orthorhombic Ge5Pd3Pr2 [Ibam]
functional: r2SCAN meta-GGA
interband contribution to ε_2 at 3 eV: 13
interband contribution to ε_2 at 5 eV: 8.2

L12 Al3Zr [Pm-3m]
functional: r2SCAN meta-GGA
interband contribution to ε_2 at 3 eV: 16
interband contribution to ε_2 at 5 eV: 14